Simulation summary

| Formula | Symmetry | Case | Method | e²Qq/h (¹⁴N) [MHz] | Voronoi spin population of the atom [electrons] |
|---|---|---|---|---|---|
| β-Si3N4 | P63/m | Al on Si's site next to C on Si's site, charge 0, spin 1/2, about C1 symmetry, nucleus: N with 2 Si at 1.71 Å and 1 Al at 1.84 Å, 2.71 Å from the atom with the most spin | r²SCAN on HSE06 geometries | 0.90 | 0.138 |
| aluminum nitride (AlN) | - | vacancy–O complex (V_Al–O_N), charge -1, spin 1/2, about C1 symmetry, nucleus: N with 4 Al at 1.89 to 1.90 Å, 2.9 Å from the atom with the most spin | r²SCAN on HSE06 geometries | -0.07 | 0.043 |
| sinoite (Si2N2O) | - | H–vacancy complex (H_i–V_O), charge -2, spin 1/2, about C1 symmetry, nucleus: N with 3 Si at 1.70 to 1.83 Å, 3.46 Å from the atom with the most spin | r²SCAN on HSE06 geometries | -2.03 | 0.055 |
| gallium nitride (GaN) | - | Cu dopant on a Ga site (Cu_Ga), charge 0, spin 1, about Cs symmetry, nucleus: N with 3 Ga at 1.91 to 1.95 Å and 1 Cu at 1.96 Å, 1.96 Å from the atom with the most spin, mean of 2 alike | r²SCAN on HSE06 geometries | -1.01 | 0.158 |